formula, symmetry, case, method, calculated energy gap [eV]
Ba3Pd3Cu, -, "(001) thin film, about 15 Å thick, orientation given in the ordered crystal's axes, with rhodium in place of the outermost palladium", optB88-vdW, 0.00
SrAs2O6, P63/mcm, -, r²SCAN, 4.39